DFT results

DFT (r2SCAN) gives RuCoNiSi6 (P3m1, No. 156) (-0.75% biaxial strain in the (0001) plane) a D(E) averaged from about 0.2 eV below to about 0.2 eV above EF of 0.358 states/eV per atom. LAK predicts that Ni3GeS4O (P-6m2, No. 187) has a D(E) averaged from about 0.2 eV below to about 0.2 eV above EF of 0.565 states/eV per atom. DFT (PBEsol) predicts that Zr2Au3In3 (Amm2) has a D(E) averaged from about 0.2 eV below to about 0.2 eV above EF of 0.539 states/eV per atom. DFT (PBE) gives Cu2NiAg (F-43m, No. 216) a D(E) averaged from about 0.2 eV below to about 0.2 eV above EF of 0.463 states/eV per atom and a ⟨vF⟩ of 5.720 10⁵ m/s. DFT (PBE) gives TaTi4C5 (I4/mmm, No. 139) (+1.6% biaxial strain in the (100) plane, other dimensions held) a D(E) averaged from about 0.2 eV below to about 0.2 eV above EF of 0.227 states/eV per atom, an energy difference ΔE with respect to the unstrained lattice of 10.26 meV atom⁻¹ and an average in-plane stress (σxx + σyy)/2 (tensile > 0) of 9.658 GPa. DFT (r2SCAN) gives ZrTaSi2 (Pmmm, No. 47) a D(E) averaged from about 0.2 eV below to about 0.2 eV above EF of 0.487 states/eV per atom and a ⟨vF⟩ of 6.086 10⁵ m/s. rev-vdW-DF2 predicts that HfSnTe3S (Pm, No. 6) (+1.5% shear strain between [010] and [100]) (remark: doubtful) has a D(E) averaged from about 0.2 eV below to about 0.2 eV above EF of 0.222 states/eV per atom. LAK predicts that Au4InAg (R3) has a D(E) averaged from about 0.2 eV below to about 0.2 eV above EF of 0.272 states/eV per atom. DFT (PBE) gives MnAs2FeO6 (R3, No. 146) (on the lattice of MnSb2FeO6) a D(E) averaged from about 0.2 eV below to about 0.2 eV above EF of 0.225 states/eV per atom, a spin polarisation in the vicinity of the Fermi level of -100 % and a largest on-site spin moment of 3.767 Bohr magnetons. DFT (PBE) predicts that a sheet of CrMoO6 has a D(E) averaged from about 0.2 eV below to about 0.2 eV above EF of 0.153 states/eV per atom. PBE+D3(BJ) gives WReS3Se (P3m1, No. 156) a D(E) averaged from about 0.2 eV below to about 0.2 eV above EF of 0.464 states/eV per atom, a spin polarisation in the vicinity of the Fermi level of 19.07 % and a largest on-site spin moment of 0.445 Bohr magnetons. DFT (PBEsol) gives InAgO (P4/mmm, No. 123) a D(E) averaged from about 0.2 eV below to about 0.2 eV above EF of 0.194 states/eV per atom, a ⟨vF⟩ of 6.108 10⁵ m/s, an elastic modulus C11 of 89.30 GPa, an elastic modulus C12 of 78.22 GPa, an elastic modulus C13 of 59.47 GPa and an elastic modulus C33 of 210.3 GPa.